Calculated properties

Calculations on copper(II) molybdate-III (010) (d$_{slab}$ = 9.7 Å) with DFT-PBEsol (remark: not the ground state; doubtful: two programs disagree under PBEsol) yield a total magnetic moment per atom of 0.2 μB per atom.
With DFT-HSE06, we obtain for the (11-20) surface of Co3Ni (R-3m) (6.1 Å film) a total magnetic moment per atom of 1.7 μB per atom.
Calculations on the (010) surface of SrMn2F6 (C2/m) (8.1 Å film) with DFT-r2SCAN (remark: not the ground state) yield a total magnetic moment per atom of 1.1 μB per atom.
Calculations on Fe$_{2}$Pd$_{7}$ (001) (Fmmm) (d$_{slab}$ = 11.6 Å) with DFT-PBEsol yield a total magnetic moment per atom of 1.0 μB per atom.
Calculations on the (110) surface of Ag2PdCoF6 (P-1) (6.4 Å film) with DFT-r2SCAN yield a total magnetic moment per atom of 0.3 μB per atom.
With DFT-r2SCAN, we obtain for GdPdSn (P-62m) a total magnetic moment per atom of 2.4 μB per atom.
Calculations on Mn$_{3}$IrRhSe$_{8}$ (Cm) with r2SCAN+rVV10 (remark: not the ground state) yield a total magnetic moment per atom of 0.8 μB per atom.
With DFT-r2SCAN, we obtain for ScTi5Zn7 (R3m) (remark: doubtful) a total magnetic moment per atom of 0.3 μB per atom.
Calculations on the (10-10) surface of Co5Al (P-62m) (3.7 Å film) with DFT-PBEsol yield a total magnetic moment per atom of 1.3 μB per atom.
With DFT-r2SCAN, we obtain for FePt$_{2}$Ga (100) (I4/mmm) (d$_{slab}$ = 3.9 Å) a total magnetic moment per atom of 1.0 μB per atom.
Calculations on CoCuAl (100) (P2$_{1}$/m) (d$_{slab}$ = 15.4 Å) with DFT-PBEsol yield a total magnetic moment per atom of 0.4 μB per atom.
With SCAN, we obtain for ordered Hf$_{0.5}$Ti$_{0.5}$Zr$_{2}$Ga$_{2}$ (P4/m) a total magnetic moment per atom of 0.4 μB per atom.
With DFT-r2SCAN, we obtain for a (11-20) film of Ta$_{2}$VC$_{2}$ (thickness ≈ 9 Å, indices referred to the ordered cell, Nb substituted for the outermost Ta) a total magnetic moment per atom of 0.1 μB per atom.
Calculations on FeF$_{2}$ (ferrous fluoride) (Pbcn) with DFT-PBEsol (remark: not the ground state) yield a total magnetic moment per atom of 1.3 μB per atom. As measured, FeF2 (amorphous) has a saturation moment per atom of 1.3 μB (film, approximate; saturated at high field, below 21 K, magnetization).
Calculations on a sheet of CoSb$_{2}$F$_{12}$ (cobalt(II) hexafluoroantimonate) (P$\bar{1}$) (1L) with DFT-r2SCAN yield a total magnetic moment per atom of 0.2 μB per atom.
With DFT-HSE06, we obtain for TlCrVI$_{6}$ (11$\bar{2}$0) (P312) (d$_{slab}$ = 14.2 Å) a total magnetic moment per atom of 0.7 μB per atom.